At the rev-vdW-DF2//r2SCAN+rVV10 level, the etch step *OH + *OH → *O + H2O(g) (H2O forming from OH and a neighbouring OH; once the site has reacted with 2 HCl) on clean amorphous Al2O3 surface (initial-state d(O–H) = 0.97 Å, d(O–Al) = 1.85, 1.88, 2.40 Å, broken bond 0.97 Å, 1.11 nm² surface cell) (remark: not checked against measurements; includes a rearrangement after desorption; one patch of a glass that a learned potential made) shows a desorption energy E_des of the volatile product of 0.84 eV.
According to HSE06-D3(BJ)//r2SCAN+rVV10 with a ωB97M-V cluster correction, the etch step (*O)3Si(OSi(CH3)3) + HF(g) + NH3(g) → (*O)2SiF(OSi(CH3)3) + *OH + NH3(g) (HF breaking the Si-O back bond, with NH3 as the proton's relay) on SiO2 (amorphous) with 2.1 × 10¹⁴ OSiMe3/cm² and 2.1 × 10¹⁴ OH/cm² (initial coordination shell of the reacting Si: 4 O at 1.59, 1.61, 1.65 and 1.65 Å, scissile bond 1.61 Å, supercell area 1.45 nm²) (remark: not checked against measurements; a better way to the gas may need less; one patch of a glass that a learned potential made; one site of one small amorphous model) has a desorption energy E_des of the volatile product of 0.60 eV.
At the HSE06-D3(BJ)//r2SCAN+rVV10 with a ωB97M-V cluster correction level, the etch step (*Si)(*SiH)2Si• + SF4(g) → (*Si)(*SiH)2SiF + SF3(g) (the dangling bond taking F from SF4) on hydrogen-terminated silicon (110) with one Si-H bond per top-layer atom (1.25 nm² surface cell) (remark: not checked against measurements; a structure isn't fully relaxed; its electronic state is in doubt) shows a desorption energy E_des of the volatile product of 0.20 eV.
According to HSE06-D3(BJ)//r2SCAN+rVV10, the reaction N-H* + N-Ta(NH2)4* → (N)2Ta(NH2)3* + NH3 (condensation; following N-H* + TaCl5 → N-TaCl4* + HCl and then N-TaCl4* + NH3 → N-TaCl3(NH2)* + HCl and then N-TaCl3(NH2)* + NH3 → N-TaCl2(NH2)2* + HCl and then N-TaCl2(NH2)2* + NH3 → N-TaCl(NH2)3* + HCl and then N-TaCl(NH2)3* + NH3 → N-Ta(NH2)4* + HCl; the grafted Ta is bonded to one N of the surface) on AlN(10-10) with NH2 on every surface Al and H on every surface N, one per atom (0.93 nm² surface cell) (remark: not checked against measurements; a surface group had already gained or lost an atom, unlike in the equation; the starting fragment isn't quite the equation's) has a desorption energy of the gas-phase product of 0.99 eV.
At the RPBE//r2SCAN+rVV10 level, the etch step (*N)2(*NH)Si(OH) + HF(g) + H2O(g) → (*N)(*NH)SiF(OH) + *NH + H2O(g) (HF breaking the Si-N back bond (to *N), with H2O as the proton's relay) on (0001) surface of β-Si3N4 terminated by OH (6.0 nm⁻²) and NH (6.0 nm⁻²) (1.50 nm² surface cell) (remark: not checked against measurements; a better way to the gas may need less; the surface is metastable, as it has a lower form) shows a desorption energy E_des of the volatile product of 0.18 eV.
According to ωB97M-V//r2SCAN+rVV10, the reaction P(SiH3)3(g) + Cl* → P(SiH3)2* + SiH3Cl(g) (exchange with a surface group; the two bonds swap partners) at a surface Ge atom on Cl-terminated Ge(001)-(2×1) (2.56 nm² surface cell) (remark: not checked against measurements; includes a rearrangement after desorption) has a desorption energy of the gas-phase product of 0.02 eV.
According to HSE06-D3(BJ)//r2SCAN+rVV10, the reaction O-Zr(C5H5)(NMe2)2* + H2O → O-Zr(C5H5)(NMe2)(OH)* + HNMe2 (co-reactant's ligand exchange; following O-H* + ZrCp(NMe2)3 → O-Zr(C5H5)(NMe2)2* + HNMe2; the grafted Zr is bonded to two O of the surface) on hydroxylated monoclinic HfO2(-111), with 2.3 terminal OH and 2.3 bridging OH per nm² (1.31 nm² cell) (remark: not checked against measurements; includes a rearrangement after desorption) has a desorption energy of the gas-phase product of -1.05 eV.
According to RPBE//r2SCAN+rVV10, the etch step (*NH)(*O)SiF2 + HF(g) + NH3(g) → (*NH)SiF3 + *OH + NH3(g) (HF breaking the Si-O back bond, with NH3 as the proton's relay; once the site has reacted with 1 HF) on amorphous Si2N2O terminated with 1.7 NH2, 3.4 OH and 3.4 NH groups per nm² (at the Si coordinated before reaction to two F (1.58, 1.60 Å), one O (1.62 Å) and one N (1.68 Å), the 1.62 Å bond breaking, 1.18 nm² cell) (remark: not checked against measurements; a better way to the gas may need less; its edge-sharing tetrahedra may be unusually reactive; one patch of a glass that a learned potential made; one site of one small amorphous model; the surface is metastable, as it has a lower form) has a desorption energy E_des of the volatile product of -0.38 eV.